When hexagonal F12K2Pb3Th in #174 (element: F) is calculated with PET-MAD, harmonic, on a structure that the potential relaxed and DFT didn't, the root-mean-square displacement of F along one axis at 298 K by a learned potential is 0.132 Å.